Calculated properties

GGA-PBE gives the (100) surface of ordered Ge₀.₂₅Si₀.₇₅ [Fmm2, no. 42] (H-capped slab of thickness 5.8 Å) an E_vac − E_CBM of 3.44 eV. GGA-PBEsol predicts that a sheet of BiSbTe3 has an E_vac − E_CBM of 4.37 eV. GGA-PBE gives neutral v(Hf) in a sheet of PtZrHfS₆ (supercell of 36 atoms) an E_vac − E_CBM of 6.35 eV. HSE predicts that the (001) surface of baddeleyite-type titanium(IV) oxide (film thickness 9.9 Å) (remark: doubtful: the cells may differ in a second way, such as a distortion that only some of them made, so their differences needn't come from the stated change) has an E_vac − E_CBM of 4.27 eV. Experiment gives TiO2 (phase not stated) an electron affinity of 4 eV. r²SCAN predicts that the (112̄0) surface of ordered Si₀.₅Ge₀.₂₅Sn₀.₂₅ [R3m, no. 160] (H-capped slab of thickness 10.2 Å) has an E_vac − E_CBM of 3.46 eV. HSE06@PBE gives the (112̄0) surface of trilithium antimonide (Li₃Sb) [P6₃/mmc, no. 194] (film thickness 4.6 Å) an E_vac − E_CBM of 2.38 eV. In the lab, Li3Sb (hexagonal, P63/mmc) shows an electron affinity of 2.9 eV (n-type photocathode). GGA-PBEsol gives the (112̄0) surface of ordered Mg₀.₅Zn₀.₅O [R3m, no. 160] (film thickness 6.5 Å) an E_vac − E_CBM of 3.57 eV. HSE predicts that a thin (001)-oriented layer of ordered Sn₀.₅Ge₀.₅O₂ (t_film ≈ 8 Å, surface ∥ parent {101}_tet) has an E_vac − E_CBM of 5.99 eV. HSE predicts that a thin (101̄0)-oriented layer of magnesium telluride (MgTe) (thickness: approx. 7 Å) has an E_vac − E_CBM of 3.93 eV. revPBE predicts that the (110) surface of indium monoantimonide (InSb) (film thickness 4.7 Å) has an E_vac − E_CBM of 3.60 eV. As measured, it has an electron affinity of 4.59 eV (single crystal, (110) face, photoelectric threshold minus gap). GGA-PBE gives the (111) surface of cesium hexachlorotellurate(IV) (Cs₂TeCl₆) [Fm3̄m, no. 225] (film thickness 17.4 Å) an E_vac − E_CBM of 3.45 eV. GGA-PBEsol gives the (001) surface of B1 lead monoselenide (film thickness 12.3 Å) an E_vac − E_CBM of 3.61 eV. Experiment gives PbSe (Fm-3m) an electron affinity of 4.2 eV. GGA-PBE predicts that the (111) surface of cubic barium difluoride [Fm3̄m, no. 225] (film thickness 7.2 Å) has an E_vac − E_CBM of 1.21 eV. HSE03 gives the (001) surface of PbCl2-type thorium disulphide [Pnma, no. 62] (film thickness 4.3 Å) an E_vac − E_CBM of 3.43 eV. GGA-PBE gives the (11-20) surface of InAlCTe [R3m] (7.7 Å film) an E_vac − E_CBM of 3.88 eV. HSE06@PBE predicts that the (112̄0) surface of NbLiS₃ [R3c, no. 161] (film thickness 12.6 Å) has an E_vac − E_CBM of 4.74 eV. GGA-PBE predicts that the (112̄0) surface of TiHgN₂ [P3m1, no. 156] (film thickness 6.9 Å) has an E_vac − E_CBM of 3.12 eV. HSE06@PBE gives the (010) surface of AgBi2S3Br [P21/m] (6.0 Å film) an E_vac − E_CBM of 4.49 eV. PBE0@PBE predicts that the (112̄0) surface of GaInS₃ [R3c, no. 161] (film thickness 12.7 Å) has an E_vac − E_CBM of 4.53 eV. r²SCAN gives the (010) surface of Ge2Sb2Te5 [Cm] (6.0 Å film) an E_vac − E_CBM of 3.81 eV. PBE+D3 predicts that the (010) surface of In2AlP2As [Cm] (10.3 Å film) has an E_vac − E_CBM of 4.01 eV. GGA-PBE gives the (100) surface of ZrO2 [P42/nmc] (7.2 Å film) an E_vac − E_CBM of 2.45 eV. Experiment gives ZrO2 (phase not stated) an electron affinity of 2.4 eV. HSE06@PBE predicts that the (010) surface of zinc germanium dinitride (ZnGeN₂) [P2₁/c, no. 14] (film thickness 6.4 Å) has an E_vac − E_CBM of 3.89 eV. HSE06@PBE gives the (010) surface of Sr2PbO4-type dicadmium stannate (film thickness 5.0 Å) an E_vac − E_CBM of 4.68 eV. GGA-PBEsol predicts that the (110) surface of SnWS₂Te₂ [Imm2, no. 44] (film thickness 10.7 Å) has an E_vac − E_CBM of 4.81 eV. GGA-PBE gives the (001) surface of Mg2ZnO3 [I4/mmm] (19.0 Å film) an E_vac − E_CBM of 2.21 eV. LDA gives the (100) surface of ordered Ge₀.₇₅Si₀.₂₅ [P4̄m2, no. 115] (H-capped slab of thickness 9.9 Å) an E_vac − E_CBM of 3.47 eV. PBE0@PBE gives the (0001) surface of β-trisilicon tetranitride (film thickness 7.3 Å) an E_vac − E_CBM of 3.05 eV. Measurements on Si3N4 (amorphous) find an electron affinity of 2.1 eV. GGA-PBE predicts that a thin (001)-oriented layer of lithium bromide (LiBr) (thickness: approx. 14 Å) has an E_vac − E_CBM of 1.19 eV. PW91 gives the (100) surface of potassium chloroaurate (KAuCl₄) [I4/mcm, no. 140] (film thickness 7.1 Å) an E_vac − E_CBM of 5.39 eV. PBE+D3(BJ) gives a 2D sheet of alpha-tin(II) oxide [P4/nmm, no. 129] (4L) an E_vac − E_CBM of 3.92 eV. Experiment gives SnO (P4/nmm) an electron affinity of 3.8 eV (printed film about 4 nm thick, UPS). PW91 predicts that the (11-20) surface of Pb5SSe2Te2 [R3m] (6.6 Å film) has an E_vac − E_CBM of 3.90 eV.